DFT results

When a near-interface As dangling bond with two As-Ga back bonds in Al2O3/As-terminated GaAs(001) (0.7 Å into the GaAs from interface 1, the upper As-terminated (001) face of GaAs against Al2O3, total charge 0, reaction: among the atoms of As-H + HF, a step that breaks As-H and F-H and forms As-As and H-H) is calculated with r2SCAN+rVV10 (remark: one path at one site in one model; not checked against measurements), the EFS relative to isolated neutral passivated site + HF(g) is -1.83 eV.
We ran LAK on r2SCAN geometries on AlP (space group F-43m) doped with 7.6×10²⁰ cm⁻³ C occupying 3.12% of the Al sublattice (periodic dopants in charge state q = 0, undoped lattice parameters from r2SCAN, w/o SOC) (remark: not checked against measurements) and found that its C-projected weight of the conduction-band edge is 3.5 % and its spin splitting at the bottom of the conduction band (E_minority − E_majority) is 0.040 eV.
When NbAl3 (space group I4/mmm) (D0₂₂, ideal shear in the (010)[100] system, relaxed (other stresses zero)) is calculated with DFT (r2SCAN), the strain normal to the shear plane at 1.4% shear strain is 0.0 %, the strain normal to the shear plane at 3.5% shear strain is 0.2 %, the strain normal to the shear plane at 7% shear strain is 0.6 %, the strain normal to the shear plane at 10.5% shear strain is 1.4 %, the strain normal to the shear plane at 14% shear strain is 2.5 % and the strain normal to the shear plane at 17.5% shear strain is 3.9 %.
We ran hybrid DFT (HSE06) on Cd on C's site in C (space group Fd-3m) (charge 0, spin 1, about C3v symmetry, nucleus: C with 4 C at 1.48 to 1.56 Å, 1.48 Å from the atom with the most spin, mean of 3 alike) and found that its principal ¹³C hyperfine coupling constant of smallest magnitude is -7.88 MHz, its intermediate-magnitude principal value of the ¹³C hyperfine tensor is -9.51 MHz, its A(¹³C) principal value (largest in magnitude) is -10.1 MHz and its core polarisation term of the ¹³C isotropic HFCC is 0.71 MHz.
When a Ga atom (bonded to 4 O; 3.48 Å from the defect) at an O vacancy (charge +2; the missing O was bonded to 3 Ga; nearest metals Ga at 1.8 Å, Ga at 2.0 Å, Ga at 2.3 Å, Ga at 2.5 Å and Ga at 3.2 Å) in amorphous In-Ga oxide (In:Ga = 1:5) is calculated with LAK on r2SCAN geometries (remark: such values missed their lab check; a learned potential made the glass; includes a lasting rearrangement of the glass), the nuclear quadrupole coupling constant C_Q of ⁷¹Ga is 21.6 MHz.
We ran DD-PBE0 on O at an interstitial site in amorphous InGaZnO4 formed by cooling at 270 K/ps (at a site where it rests at charge 0 as a peroxide ion, with O bonded to Zn at 2.01 Å, Zn at 2.05 Å, In at 2.34 Å, and O bonded to Zn at 2.06 Å, Ga at 2.14 Å) (remark: a learned potential made the glass; not checked against measurements, and a related check on crystals missed; a single hole may be bound too weakly; one site in one model; a lower form of another sort isn't counted) and found that its trap depth Ec − Et (-/2-) is 1.90 eV and its trap level Et − Ev (-/2-) is 1.47 eV.
We ran one-shot HSE06 on r2SCAN+rVV10 orbitals and geometries on a free-standing (101)-oriented anatase TiO2 film (I41/amd, 6 cation layers thick) (unpassivated slab, 2×1 in-plane supercell, 1 Si in place of Ti per 39 Å², dopants in the outermost cation plane) (remark: not checked against measurements) and found that its solution energy (taking up α-cristobalite and giving off rutile TiO2) is 1.249 eV per Si.
We ran PBEsol on HSE06 geometries on the Al vacancy adjacent to Mg incorporated on the Al sublattice (V_Al–Mg_Al) in wurtzite AlN (charge 0, spin 1, about Cs symmetry, nucleus: Al with 4 N at 1.87 to 1.88 Å, 5.11 Å from the atom with the most spin, mean of 2 alike) (remark: the ground state is unsure; may be spin-contaminated; the isotropic part lacks core polarization) and found that its ²⁷Al Fermi contact coupling A_iso is -12.2 MHz and its ²⁷Al anisotropic hyperfine constant b (A∥ = a + 2b) is 0.56 MHz.